Simulation summary

| formula | symmetry | case | method | work function φ [eV] |
|---|---|---|---|---|
| Ti4AuZnC2 (11-20) surface | P-6m2, No. 187 | 6.1 Å thick | HISS | 3.32 |